Calculated properties

| Formula | Symmetry | System | Method | Lattice constant a [Å] | Lattice constant c [Å] | Density [g/cm³] | Mean distance to the nearest neighbour [Å] | Shortest distance from Al to its first shell of neighbours [Å] | Longest distance from Al to its first shell of neighbours [Å] |
|---|---|---|---|---|---|---|---|---|---|
| SrAl2C2 | P-3m1 | under biaxial strain of +1.6% in the (0001) plane | r²SCAN | 3.575 | 6.550 | 3.793 | 2.266 | 2.118 | 2.122 |